Calculated properties

When a surface Ru atom (bonded to 9 Ru, and to S of the adsorbate; level with the adsorbate-free surface's top heavy atom; one of 2 alike) beside intact adsorbed PhSH on uncovered (0001) face of ruthenium (adsorption density 0.99 nm⁻²) is calculated with RPBE ΔSCF on r2SCAN+rVV10 geometries (remark: its lab check passed, but had no case like this; at best metastable, as a reacted form is lower), the Ru 3d5/2 XPS peak position on a Fermi-referenced binding-energy scale calibrated with one measured line is 279.77 eV and the Ru 3d5/2 BE shift from the substrate signal is -0.23 eV. We ran r2SCAN ΔSCF on r2SCAN+rVV10 geometries on a surface Ru atom (bonded to H, 6 Al and 4 Ru; level with the adsorbate-free surface's top heavy atom; one of 2 alike) beside intact adsorbed Zr(NMe2)4 on bare, unpassivated (110) RuAl (adsorption density 1.00 nm⁻²) (remark: its lab check passed, but had no case like this; its calibration, in a metal, may not carry over) and found that its Ru 3d5/2 XPS peak position on a Fermi-referenced binding-energy scale calibrated with one measured line is 278.55 eV.